| crystal | system | method | remark | PE vs. resting slab + distant projectile [eV] |
|---|---|---|---|---|
| bare Si(100), with buckled dimers (p(2×2)) | one impact of a neutral 25 eV C atom, incident along the normal, aimed at a point 0.1 Å from the highest Si atom, on a line that passes 0.10 Å from Si at the top and 1.82 Å from Si 1.4 Å below the top, slab at 0 K, at the moment of the greatest force on the projectile | r2SCAN+rVV10 on r2SCAN geometries | not checked against measurements; one trajectory, not a mean | 17.06 |
| reconstructed bare β-Si₃N₄(0001) | one impact of a neutral 25 eV Ar atom, incident along the normal, aimed at a point 0.1 Å from the middle of the widest gap between the top atoms, on a line that passes 0.24 Å from N 1.7 Å below the top and 1.54 Å from Si 1.9 Å below the top, slab at 0 K, at the moment of the greatest force on the projectile | r2SCAN+rVV10 on r2SCAN geometries | not checked against measurements; one trajectory, not a mean | 10.00 |
| aminated monoclinic HfO2(001), with 3.8 bridging NH2 and 3.8 bridging OH per nm², after adding 3.8 HF per nm² | one impact of a neutral 25 eV Ar atom, incident along the normal, on a line that passes 0.12 Å from F 0.3 Å above the top and 1.94 Å from Hf 0.8 Å below the top, slab at 0 K, at the moment of the greatest force on the projectile | r2SCAN | not checked against measurements; one trajectory, not a mean | 9.20 |